First-principles data

When ordered CuGaSe1.5S0.5 (#5) is calculated with ensemble Monte Carlo (on r2SCAN's valleys corrected by HSE06), the mean electron velocity over the first 50 nm of travel (E = 100 kV/cm) is 3.78 10⁷ cm/s and the electron v_d (100 kV/cm) is 0.63 10⁷ cm/s. We ran r2SCAN with independent particles and HSE06's gap on Y2Te4O11 (#15) (gap: HSE06, wavelength: 589, thickness: 500) and found that its spread of the absorption onset energy E_onset between polarisations is 0.07 eV, its abs. coeff. (589 nm) is 0.00 per μm, its photovoltaic efficiency limit for an absorber thickness of 500 nm is 0.0 %, its independent-particle electronic dielectric constant is 4.22 and its Abbe number is 28.2. We ran r2SCAN+rVV10 on Ba8P5Br (#82) (temperature: 600) and found that its lattice thermal conductivity along [001] at 600 K obtained by solving the BTE with r2SCAN force constants is 0.71 W/(m K). We ran r2SCAN+rVV10 on HgCdTe2 (P-4m2) and found that its bulk elastic modulus is 43 GPa. When Tl2CdGeTe4 (#121) is calculated with MPB, on r2SCAN+rVV10 with the gap of HSE06 (remark: the shortest wavelength that was tried), the shortest anomalous-dispersion wavelength λ_min of a waveguide is 1941 nm. When ordered Hf0.5Ti0.5W2 (#216) is calculated with r2SCAN, with independent particles, the optical constant k of the film at 193 nm is 2.68, the film refractive index at 193 nm is 1.61 and the thickness for OD 3 at 193 nm is 40 nm. We ran r2SCAN+rVV10 on SnSeS (#14) and found that its shear modulus G is 8 GPa and its Young modulus is 20 GPa. We ran HSE06 with independent particles, at long wavelengths on Sc2WO6 (#136) (wavelength: 589) and found that its n(0) (HSE06, IPA) is 2.13 and its HSE06 independent-particle birefringence in the long-wavelength limit is 0.082. We ran r2SCAN+rVV10 on ThTi2O6 (thorium titanate) (#12) and found that its theoretical band-gap energy is 3.4 eV. We ran r2SCAN+rVV10, at 300 K with vibrations on Sc4Sb3Te (#221) and found that its equilibrium volume at 300 K (r2SCAN + phonons) is 25.36 Å³ per atom. When ZrNiIn (#51) is calculated with DFT (r2SCAN), the E_form is -0.5 eV/atom. When CuNbO3 (#12) is calculated with DFT (r2SCAN), the largest principal value of the r2SCAN BTE lattice thermal conductivity tensor at 300 K is 2.62 W/(m K). When G-phase Mg6Ni16Ge7 is calculated with DFT (r2SCAN), the degree of cancellation of the positive thermal expansivity contribution by negative-γ phonon modes at T = 300 K (r2SCAN meta-GGA) is 0.00 %, the orientationally averaged coefficient of linear thermal expansion α_L at 300 K from fully quasiharmonic r²SCAN calculations is 13.7 ppm/°C and the high-temperature α_V·B_T (r2SCAN estimate) is 5.84 MPa/K. When Nb2MnFe3 (P63/mmc) is calculated with r2SCAN+DMFT at 600 K with a fixed double counting, the T_vis of a 10 nm metal film from DMFT is 12 %, the band gap in the paramagnetic state (DMFT optics) is 0.0 eV, the DMFT optical spectral weight below 0.5 eV relative to band theory is 93 %, the DMFT-calculated linear absorption coefficient for 5000 nm light is 32.0 per μm, the DMFT-calculated reflectivity R at λ = 5000 nm is 86 % and the DMFT solar absorptance of a flat surface is 31.9 %. We ran Boltzmann equation in r2SCAN on BaSiTeO6 (#149) and found that its proportion of κ_L due to wave-like phonon tunnelling at 300 K (Boltzmann equation, r2SCAN) is 1.90 %, its highest-to-lowest directional ratio of lattice thermal conductivity κ_l at 300 K obtained by solving the BTE with r2SCAN force constants is 2.18, its lattice contribution to the thermal conductivity along the least conducting axis at 300 K, calculated by solving the BTE with the r²SCAN functional is 4.85 W/(m K), its mean ratio of phonon line width to phonon frequency at 300 K (DFT-BTE, r2SCAN) is 1.02 % and its κ_l,avg at T = 300 K (r²SCAN) is 8.67 W/(m K). In experiments on ZnSiO3 (ilmenite, R-3), the density is 5.253 g/cm³ (X-ray density, powder X-ray diffraction). We ran DFT (r2SCAN) on clinopyroxene ZnSiO3 (C2/c) and found that its ρ_calc is 4.24 g cm⁻³, its energy relative to the most stable decomposition products is 28 meV/atom and its cohesion energy is 5.40 eV/atom.